Simulation summary

Q: What does HSE06 on a learned potential's paths give for migration of the oxygen vacancy in Ba₄Mn₃O₁₀ [Cmce, #64] (ion charge: -2, path: the easiest)?
A: The migration barrier is 0.49 eV.

Q: What does DFT-r2SCAN give for argon diffusing interstitially in zinc sulphide (ZnS) [F4̄3m, #216] (zinc-blende, net charge 0) (remark: The lowest form's or the saddle's largest moves, in the smaller cell and then in HSE06, add up to over 0.8 Å, so HSE06's value is less sure)?
A: The migration barrier (in all three dimensions) is 0.08 eV.

Task: estimate the DFT-HSE06 result for bromine diffusing interstitially in magnesium oxide (MgO) [Fm3̄m, #225] (rock-salt, singly negative).
Answer: migration barrier (in all three dimensions) 1.79 eV

Q: What does DFT-r2SCAN give for oxygen diffusing interstitially in ruthenium (Ru) [P6₃/mmc, #194] (hcp)?
A: The migration barrier (along [0 0 1]) is 1.10 eV and the upper bound on the migration barrier (in all three dimensions) is 1.42 eV.

Task: estimate the DFT-HSE06 result for arsenic diffusing interstitially in calcium fluoride (CaF₂) [Fm3̄m, #225] (fluorite-type, singly negative).
Answer: migration barrier (within the (1 1 1) plane) 0.17 eV

Q: What does DFT-HSE06 give for palladium diffusing interstitially in boron nitride (BN) (zinc-blende, doubly positive, unpaired electrons: 2) (remark: If the spin changes on the way, to 0 unpaired electrons, the barrier in r2SCAN could be as low as 2.29 eV; In HSE06 the form with 0 unpaired electrons is 0.10 eV lower, and its own barrier is 2.36 eV; this method missed its lab check)?
A: The migration barrier (in all three dimensions) is 2.41 eV.

Q: What does CCSD(T) embedded in RPA+ give for diffusion of oxygen-site nitrogen via oxygen vacancies in LAO (LaAlO₃) (rhombohedral, singly positive) (remark: this method missed its lab check)?
A: The migration barrier (in all three dimensions) is 1.38 eV.

Q: What does DFT-HSE06 give for chromium diffusing interstitially in gallium phosphide (GaP) (zinc-blende, singly positive, unpaired electrons: 5)?
A: The migration barrier (in all three dimensions) is 0.75 eV.

Task: estimate the DFT-HSE06 result for diffusion of oxygen-site fluorine via oxygen vacancies in zinc oxide (ZnO) (wurtzite, singly positive) (remark: this method missed its lab check).
Answer: migration barrier (within the (0 0 1) plane) 2.50 eV

Task: estimate the RPA+ on r2SCAN's orbitals result for fluorine diffusing interstitially in InGaAs₂ (ordered zinc-blende, singly negative) (remark: The lowest form's or the saddle's largest moves, in the smaller cell and then in HSE06, add up to over 0.8 Å, so HSE06's value is less sure; not checked against measurements).
Answer: migration barrier (within the (0 0 1) plane) 0.69 eV

Q: What does r2SCAN on a learned potential's paths give for migration of the palladium vacancy in Cr₂Pd₆Cu [Fmmm, #69] (path: the easiest)?
A: The migration barrier is 1.06 eV.

Q: What does RPA+ on HSE06's orbitals give for tantalum diffusing interstitially in germanium (Ge) (diamond-cubic, singly positive, unpaired electrons: 2) (remark: The program warned of gap_may_close)?
A: The migration barrier (in all three dimensions) is 1.23 eV.

Task: estimate the RPA+ on HSE06's orbitals result for Br migration by the interstitial mechanism in CdTe (zinc-blende, charge +1) (remark: this method missed its lab check).
Answer: migration barrier (in all three dimensions) 0.52 eV

Task: estimate the RPA+ on HSE06's orbitals result for palladium diffusing interstitially in zirconium dioxide (ZrO₂) (monoclinic, net charge 0) (remark: this method missed its lab check).
Answer: migration barrier (within the (1 0 0) plane) 2.47 eV

Q: What does RPA+ on r2SCAN's orbitals give for nickel diffusing interstitially in carbon (C) (diamond-cubic, net charge 0)?
A: The migration barrier (in all three dimensions) is 0.45 eV.

Q: What does DFT-r2SCAN give for argon diffusing interstitially in zinc telluride (ZnTe) [F4̄3m, #216] (zinc-blende, net charge 0)?
A: The migration barrier (in all three dimensions) is 0.95 eV.

Q: What does RPA+ on r2SCAN's orbitals give for nickel diffusing interstitially in gallium nitride (GaN) (wurtzite, doubly positive, unpaired electrons: 2) (remark: this method missed its lab check)?
A: The migration barrier (within the (0 0 1) plane) is 1.61 eV.

Task: estimate the DFT-HSE06 result for Al migration by the interstitial mechanism in SnO [P4/nmm] (tetragonal, charge +1) (remark: r2SCAN's barrier changed by +0.39 eV from the smaller supercell to the larger, so it may not be converged in the cell's size).
Answer: migration barrier (within the (0 0 1) plane) 1.79 eV

Task: estimate the RPA+ on HSE06's orbitals result for Na migration by the interstitial mechanism in HfO2 (monoclinic, charge +1) (remark: this method missed its lab check).
Answer: migration barrier (within the (-1 0 2) plane) 2.78 eV

Q: What does CCSD(T) embedded in RPA+ give for S migration by the interstitial mechanism in Si3N4 (β-phase, charge -2) (remark: this method missed its lab check)?
A: The migration barrier (along [0 0 1]) is 0.07 eV.

Q: What does DFT-r2SCAN give for zinc diffusing interstitially in silicon (Si) (diamond-cubic, net charge 0)?
A: The migration barrier (in all three dimensions) is 0.89 eV.

Task: estimate the DFT-r2SCAN result for argon diffusing interstitially in YAG (Y₃Al₅O₁₂) [Ia3̄d, #230] (garnet, net charge 0) (remark: In r2SCAN a form with the displaced host atom further from the guest, or the host further rearranged, lies up to 0.5 eV below the lowest compact form).
Answer: migration barrier (in all three dimensions) 0.46 eV

Task: estimate the DFT-r2SCAN result for diffusion of gallium-site beryllium via gallium vacancies in gallium(III) oxide (Ga₂O₃) [C2/m, #12] (β-phase, net charge -4) (remark: The guest and the vacancy have formal charges of one sign, so they may repel, and be kept together only by the definition).
Answer: migration barrier (along [0 0 1]) 1.70 eV, top of the highest hop in which the guest moves 1.65 eV and upper bound on the migration barrier (in all three dimensions) 2.11 eV

Task: estimate the HSE06 on a learned potential's paths result for S migration by the vacancy mechanism in alpha-MnS [Fm-3m] (charge: -2, path: the easiest).
Answer: migration barrier 1.60 eV

Q: What does DFT-HSE06 give for chlorine diffusing interstitially in aluminum oxide (Al₂O₃) (θ-phase, singly negative) (remark: this method missed its lab check)?
A: The migration barrier (along [0 1 0]) is 0.46 eV.

Task: estimate the RPA+ on r2SCAN's orbitals result for molybdenum diffusing interstitially in indium phosphide (InP) (zinc-blende, singly positive, unpaired electrons: 5) (remark: The test that the top is a first-order saddle didn't settle).
Answer: migration barrier (in all three dimensions) 1.01 eV

Task: estimate the DFT-r2SCAN result for diffusion of oxygen-site sulfur via oxygen vacancies in lanthana (La₂O₃) (hexagonal, doubly positive) (remark: this method missed its lab check).
Answer: migration barrier (within the (0 0 1) plane) 1.52 eV

Q: What does DFT-HSE06 give for diffusion of yttrium-site iron via yttrium vacancies in yttria (Y₂O₃) [Ia3̄, #206] (bixbyite, triply negative, unpaired electrons: 5)?
A: The migration barrier (in all three dimensions) is 2.31 eV and the top of the highest hop in which the guest moves is 2.10 eV.

Task: estimate the RPA+ on HSE06's orbitals result for oxygen diffusing interstitially in aluminum nitride (AlN) (wurtzite, net charge 0) (remark: r2SCAN's value in the smaller cell, where this and the later corrections are taken, differs from the larger cell's by 0.25 eV; this method missed its lab check).
Answer: migration barrier (in all three dimensions) 2.00 eV

Task: estimate the DFT-r2SCAN result for diffusion of silicon-site phosphorus via silicon vacancies in cobalt disilicide (CoSi₂) [Fm3̄m, #225] (fluorite-type).
Answer: migration barrier (in all three dimensions) 2.28 eV and top of the highest hop in which the guest moves 2.28 eV

Q: What does DFT-HSE06 give for sulfur diffusing interstitially in zinc selenide (ZnSe) [F4̄3m, #216] (zinc-blende, net charge 0)?
A: The migration barrier (in all three dimensions) is 0.35 eV.

Task: estimate the DFT-r2SCAN result for Ti migration by the interstitial mechanism in BAs [F-43m] (zinc-blende, charge 0, unpaired electrons: 2).
Answer: migration barrier (in all three dimensions) 2.93 eV